Calculated properties

monoclinic AlGa2AsTe2S (Cm) by DFT (LDA) (remark: doubtful: it includes the strain energy of another functional's geometry) -> mixing energy relative to Ga2AlAsTe3 and Ga2AlAsS3 in the Cm structure -10.55 meV atom⁻¹